DFT results

Y,Sc-codoped polar orthorhombic (Pca2_1) HfO2 with Y on 3.12% and Sc on 3.12% of the cation sites and compensating vacancies on 1.56% of the O sites, unstressed, one Hf30YScO63 SQS, uniform polarization inversion, polar → tetragonal → reversed polar by HSE06 on r2SCAN+rVV10 geometries (remark: not checked against measurements) -> switching barrier 62.7 meV per formula unit
In in No. 139, body-centred tetragonal structure, in tension along [001], other stresses relaxed by RPBE (remark: not checked against measurements; in r2SCAN the structure is unstable, or nearly so, even before it's strained; earlier instabilities weren't tested) -> engineering tensile strain at the peak stress 45 %
unpassivated GaN(10-10) surface, etch step *Ga + *NH2 + HF(g) → *Ga-F + NH3(g) (HF turning NH2 into NH3; once the site has reacted with 2 HF), 0.99 nm² slab model by RPBE//r2SCAN+rVV10 (remark: not checked against measurements) -> adsorption energy before reaction (negative if bound) -0.47 eV, reaction energy (from the separated reactants to the separated products) 1.02 eV, reaction energy (from the separated reactants to the separated products, at the best site found) -0.35 eV, reaction energy (from the separated reactants to the adsorbed products, before desorption) 0.10 eV
a free-standing (011) film of 8 cation layers cut from polar orthorhombic (Pca21) ZrO2, polar axis c, with 1 × (O²⁻ added on the positive face and O²⁻ taken off on the negative face) per 38 Å² cell by one-shot HSE06 on r2SCAN+rVV10 orbitals and geometries (remark: not checked against measurements) -> energy of the crystal that it was cut from relative to the bulk monoclinic (P21/c) phase 62.4 meV per cation
a-Ga2O3, Ga atom (neighbours O at 1.80, 1.90 and 1.91 Å; H at 1.92 Å; nearest metal Ga at 2.77 Å; 1.62 Å from the defect) with the most spin in its sphere at an O vacancy holding one H (charge 0; as H on metal; the missing O was bonded to 4 Ga; nearest metals Ga at 1.6 Å, Ga at 2.0 Å, Ga at 2.2 Å, Ga at 2.2 Å and Ga at 3.3 Å) by LAK on r2SCAN geometries (remark: not checked against measurements; a learned potential made the glass; it may ionize in a larger cell; the isotropic part lacks core polarization; this form is never the stable one in HSE06) -> isotropic ⁶⁹Ga hyperfine coupling 2034 MHz, principal ⁶⁹Ga hyperfine value (smallest in size) 1972 MHz, principal ⁶⁹Ga hyperfine value (middle in size) 1975 MHz, principal ⁶⁹Ga hyperfine value (largest in size) 2156 MHz
polar orthorhombic (Pca21) ZrO2 with 12.5% Ce on the cation sites, the dopants filling adjacent cation planes in turn, normal to the b axis, no applied stress or strain, modeled with a Zr28Ce4O64 cell by r2SCAN+rVV10 (remark: not checked against measurements) -> mean optical permittivity 5.30
gas-phase ligand-exchange TS for NbCl5 + SiH2I2 → NbCl4I + SiH2ClI, reaction path with spin multiplicity 1 by ωB97X-D3(BJ) -> Si-Cl distance (forming bond) 2.29 Å, Si-Cl Mayer bond order (forming bond) 0.70
amorphous InGaZnO4, In atom (bonded to 6 O; 3.37 Å from the defect) at interstitial H (charge -1; as H on metal; nearest metals Ga at 1.6 Å, In at 2.1 Å, In at 2.7 Å, Zn at 3.3 Å and In at 3.4 Å) by DFT (r2SCAN) (remark: such values missed their lab check, which had only other elements; a learned potential made the glass; usually not the lowest form at this charge) -> quadrupole coupling C_Q of ¹¹⁵In 123 MHz, field-gradient asymmetry η 0.76
Ni3Si in Pm-3m, H migration by the interstitial mechanism, at the highest saddle for diffusion in three dimensions, H next to 2 Ni and 1 Si by DFT (r2SCAN) -> vibrational energy ħω of H in the fixed host (lower of two modes across the path) 153 meV, vibrational energy ħω of H in the fixed host (higher of two modes across the path) 216 meV
oxygen vacancy near the HfO2/GaN(0001) interface, interface 1 between GaN (Ga face, (0001)) and amorphous HfO2, 2.5 Å into the HfO2, 3 Hf nearest neighbours by hybrid DFT (HSE06) (remark: one site in one model; this method missed its lab check) -> isotropic Hf-177 hyperfine coupling of the atom with the most spin (charge state +1) 213.1 MHz
amorphous InGaZnO_x (In/Ga/Zn molar ratio 5/1/3), In atom (bonded to 6 O; 2.53 Å from the defect) (the lower in coupling of 2 such) at interstitial H (charge +1; as a hydroxyl; nearest metals In at 2.5 Å, In at 2.5 Å, In at 3.0 Å, In at 3.0 Å and In at 3.0 Å) by LAK on r2SCAN geometries (remark: such values missed their lab check, which had only other elements; a learned potential made the glass) -> quadrupole coupling C_Q of ¹¹⁵In -220 MHz
a rearranged form of amorphous Al2O3 with F, after replacing 5.4 O per nm² by 2 F each, 1.11 nm² cell by r2SCAN+rVV10 (remark: a rebuilt layer, which a real surface needn't reach; one patch of a glass that a learned potential made) -> number of broken back bonds in the cell 2
surface reaction HBr(ads) → Br(ads) + H(ads) on Si-terminated t-WSi2(112), t = tetragonal by harmonic transition-state theory on RPBE//rev-vdW-DF2 -> log10 of the forward rate constant in s⁻¹ (200 °C) 12.0, log10 of the forward rate constant in s⁻¹ (300 °C) 12.0, log10 of the forward rate constant in s⁻¹ (400 °C) 11.9, log10 of the backward rate constant in s⁻¹ (300 °C, per site at unit coverages) -3.5, log10 of the reaction probability per collision from the gas (300 °C) -2.8
Ge-Si bond breaking by HF(aq) in SiGe modeled as a Ge(SiH3)2(OH)-SiH3 cluster, 1 M etchant, +3 explicit H2O, direct reaction, no adduct formed by PBE0-D3(BJ)/SMD//B3LYP-D4 (remark: this method missed its lab check; ωB97M-V's barriers for Ge and SiGe are far above those from measured etch rates) -> Gibbs energy barrier at 25 °C (largest rise from the reactants or any minimum reached first) 156.0 kJ/mol, log10 of the Eyring rate per bond in s⁻¹ (25 °C, 1 mol/L of etchant) -14.5
the reaction Ta((CH3)3CN)(N(CH3)2)2(NH3)* → Ta((CH3)3CN)(N(CH3)2)(NH3)* + N(CH3)2* on N-terminated ε-TaN(10-11) by rev-vdW-DF2 (remark: the barrier may be too low, as DFT didn't follow the whole path) -> Ta-N distance in the transition state (breaking bond) 3.22 Å, magnitude of the transition state's imaginary frequency (rigid slab) 66 cm-1, net Bader charge on the adsorbate in the transition state -0.15 e, zero-point correction to the forward barrier -0.11 eV
bare Co(0001) surface versus a methylated amorphous SiO2 surface used to model SiOCH, with 2.8 Si-CH3 and 1.4 OH per nm², initial uptake of tricarbonyl(trimethylenemethane)ruthenium after the inhibitor bis(dimethylamino)dimethylsilane (100 Pa; a layer with a one-molecule gap in each cell wherever it stays, which leaves Co(0001) and SiOCH with none), p_precursor = 10 Pa by transition-state theory on r2SCAN+rVV10 (no better than guessing on published processes) (remark: this method missed its lab check on sticking probabilities; first steps on ideal surfaces, not a film's selectivity; one patch of a glass that a learned potential made; the limits are for a further step that takes 1 s or no time; the slab may have a lower form; this approach missed its lab check on selectivity; uptake on Co(0001) may be too high; uptake on SiOCH may be too low) -> lower limit of log10 of the uptake rate on Co(0001) over that on SiOCH (250 °C) 9.7, lower limit of log10 of the uptake rate on Co(0001) over that on SiOCH (350 °C) 8.9, upper limit of log10 of the uptake rate on Co(0001) over that on SiOCH (250 °C) 11.1, upper limit of log10 of the uptake rate on Co(0001) over that on SiOCH (350 °C) 12.2